First-principles data

Calculations on the electron-capture-induced dissociation of vapor-phase Te(OH) into OH and Te⁻ with ωB97M-V//ωB97X-D3(BJ) (remark: not checked against measurements) yield a thermochemical threshold energy at 0 K of 0.70 eV.

With r²SCAN-D4//ωB97X-D3(BJ), we obtain for dissociative electron capture by gaseous BH(NH2)2 to form the BH(NH2)⁻ anion and neutral NH2 (remark: not checked against measurements) a thermochemical threshold energy at 0 K of 5.53 eV.

With ωB97M-V//ωB97X-D3(BJ), we obtain for the gas-phase dissociative ionization e⁻ + Mo(NtBu)2Me2 → Mo(NtBu)Me2⁺ + NtBu + 2 e⁻ (remark: not checked against measurements) a thermochemical threshold energy at 0 K of 11.32 eV.

With B2GP-PLYP-D3(BJ)//ωB97X-D3(BJ), we obtain for the gas-phase dissociative electron attachment e⁻ + P(OH)3 → P(OH)2⁻ (as loosely held pieces) + OH (remark: not checked against measurements; a ground state's spin is unsure) a thermochemical threshold energy at 0 K of 3.77 eV.

With B2GP-PLYP-D3(BJ)//ωB97X-D3(BJ), we obtain for the electron-attachment-induced cleavage of vapor-phase CFClBrI into neutral CFClBr and the atomic iodine anion (remark: not checked against measurements) a thermochemical threshold energy at 0 K of -1.08 eV.

Calculations on the gas-phase ion-pair formation e⁻ + RhH(OAc)2 → RhH(OAc)⁺ + OAc⁻ + e⁻ with PBE0-D3(BJ)//ωB97X-D3(BJ) (remark: not checked against measurements) yield a thermochemical threshold energy at 0 K of 8.80 eV.

Calculations on the electron-attachment-induced cleavage of vapor-phase MoO(OH) into neutral Mo(OH) and the atomic oxygen anion with CCSD(T)//ωB97X-D3(BJ) (remark: not checked against measurements; some of this molecule's thresholds have a large triples correction) yield a thermochemical threshold energy at 0 K of 5.39 eV.

Calculations on the gas-phase dissociative electron attachment e⁻ + NbO(OMe)3 → NbO(OMe)2 + OCH3⁻ with ωB97M-V//ωB97X-D3(BJ) (remark: not checked against measurements) yield a thermochemical threshold energy at 0 K of 3.06 eV.

With B2GP-PLYP-D3(BJ)//ωB97X-D3(BJ), we obtain for the gas-phase dissociative ionization e⁻ + Nb(OEt)5 → Nb(OEt)4⁺ + OEt + 2 e⁻ (remark: not checked against measurements; a structure keeps a stray imaginary mode) a thermochemical threshold energy at 0 K of 8.59 eV.

With B2GP-PLYP-D3(BJ)//ωB97X-D3(BJ), we obtain for the appearance of H⁺ from gaseous PH2I under electron impact (co-products: PHI + 2 e⁻) (remark: not checked against measurements) a thermochemical threshold energy at 0 K of 16.74 eV.

Calculations on the gas-phase ion-pair formation e⁻ + Et2S2 → CH3CH2S⁺ (rearranged) + CH3CH2S⁻ + e⁻ (parent molecule: diethyl disulfide) with PBE0-D3(BJ)//ωB97X-D3(BJ) (remark: not checked against measurements) yield a thermochemical threshold energy at 0 K of 8.19 eV.

With ωB97M-V//ωB97X-D3(BJ), we obtain for the electron-attachment-induced cleavage of vapor-phase AlCl2(PH3) into neutral AlCl(PH3) and the atomic chlorine anion (remark: not checked against measurements) a thermochemical threshold energy at 0 K of -0.37 eV.

Calculations on the gas-phase dissociative ionization e⁻ + TiCl3(OMe) → TiCl3 + OCH3⁺ (rearranged) + 2 e⁻ with r²SCAN-D4//ωB97X-D3(BJ) (remark: not checked against measurements) yield a thermochemical threshold energy at 0 K of 11.60 eV.

With r²SCAN-D4//ωB97X-D3(BJ), we obtain for the gas-phase dissociative electron attachment e⁻ + GaCl2(Me-amd) → GaCl2⁻ + Me-amd (Me-amd: N,N'-dimethylacetamidinato) (remark: not checked against measurements) a thermochemical threshold energy at 0 K of 0.96 eV.

Calculations on the gas-phase ion-pair formation e⁻ + SiMe(OEt)3 → SiMe(OEt)2⁺ + OEt⁻ + e⁻ with B2GP-PLYP-D3(BJ)//ωB97X-D3(BJ) (remark: not checked against measurements) yield a thermochemical threshold energy at 0 K of 9.29 eV.

With CCSD(T)//ωB97X-D3(BJ), we obtain for the gas-phase ion-pair formation e⁻ + InH(NMe2) → InH⁺ + NMe2⁻ + e⁻ (remark: not checked against measurements) a thermochemical threshold energy at 0 K of 8.63 eV.